First-principles data

Crystal	Symmetry	Functional	Mean Bader effective charge Q_B of Y [e]	Mean Bader effective charge Q_B of Pt [e]	Mean Bader effective charge Q_B of Se [e]
PtY₅Se₄	I4/mmm, No. 139	DFT-r2SCAN	1.74	-2.31	-1.60